Simulation summary

Q: What does SCAN+rVV10 give for Mg2TaPd9 (P4/mmm)?
A: The density of states within about 0.4 eV of the Fermi energy is 0.681 states/eV per atom.